First-principles data

When CaTiCl5 in C2/c (+0.75% uniaxial strain along [001]) is calculated with PET-OMat-S (machine-learned potential), the cell volume per atom is 27.5 Å3/atom.

When Ti2NbMoN4 in P3m1, no. 156 (+1% uniaxial strain along [1-100]) is calculated with SevenNet-l3i5 (machine-learned potential), the cell volume per atom is 10.6 Å3/atom.